compound; symmetry; functional; bulk modulus [GPa]; measured
AlHg2AgTe4; I-4; r2SCAN+rVV10; 46; -
Sr2MnMoO6; P21/c; r2SCAN+U; 136; -
ScFeCo2; R-3m; r2SCAN meta-GGA; 146; -
Mn3GeN; I4/mcm; r2SCAN meta-GGA; 105; -
low carnegieite (AlNaSiO4); -; r2SCAN+rVV10; 62; AlNaSiO4 (calcium ferrite type, Pnma): bulk modulus = 220 GPa (K' = 4.1, compression to 40 GPa)
P4S5; P21/m; r2SCAN+D4; 13; -
NbTi4Te8; C2/m; r2SCAN+rVV10; 52; -
Sc5S2; C2/c; r2SCAN meta-GGA; 76; -